First-principles data

Calculations on an Y5Ir2O12(001) slab (#12) (top layer YO2, then 2 O, from the bulk band edges) with r2SCAN meta-GGA yield an electron affinity (EA) of 4.3 eV.

Calculations on the (0001) surface of NiIrF6 (P-31c) (ending in Ni over 3 F, from the bulk band edges) with HSE06 hybrid DFT yield an electron affinity (EA) of 8.5 eV.

With r2SCAN+rVV10, we obtain for a Cs3NpO2Cl4(11-1) slab (#15) (top layer Cs2Cl, then 2 Cl, from the bulk band edges) an electron affinity (EA) of 2.5 eV.

With r2SCAN meta-GGA, we obtain for an Y3AgO6(001) slab (#2) (top layer a half-occupied layer of Ag, then O, from the bulk band edges) an electron affinity (EA) of 4.8 eV.

Calculations on a NaHoSe2(0001) slab (#166) (top layer a half-occupied layer of Na, then Se, from the bulk band edges) with r2SCAN+rVV10 (remark: 4f levels left out) yield an electron affinity (EA) of 1.1 eV.

With HSE06 hybrid DFT, we obtain for a MgZn2BeO4(102) slab (#121) (top layer O, then MgZn2BeO2, from the bulk band edges) an electron affinity (EA) of 3.0 eV.

Calculations on an yttrium platinum antimonide(100) slab (#216) (top layer Pt, then YSb, from the bulk band edges) with r2SCAN meta-GGA yield an electron affinity (EA) of 3.7 eV.

With r2SCAN+rVV10, we obtain for an ordered In0.5Al0.5Sb(100) slab (#115) (top layer AlSb, then InSb, from the bulk band edges) an electron affinity (EA) of 3.9 eV.

With HSE06 hybrid DFT, we obtain for a Cu2CdSnSe2S2(010) slab (#42) (top layer CdSnSe2, then S, from the bulk band edges) an electron affinity (EA) of 4.8 eV.

With HSE06 hybrid DFT, we obtain for the (111) surface of Ba2AlSbO6 (Fm-3m) (ending in half a plane of Al over BaO3, from the bulk band edges) an electron affinity (EA) of 1.9 eV.

With HSE06 hybrid DFT, we obtain for an α-CoC2O4·2H2O(20-1) slab (top layer CoC2O4, then 2 H, from the bulk band edges) an electron affinity (EA) of 2.4 eV.

Calculations on a 6H-A Ba3NiSb2O9(10-11) slab (top layer BaO, then a half-occupied layer of Ni and BaO, from the bulk band edges) with r2SCAN+U yield an electron affinity (EA) of 1.3 eV.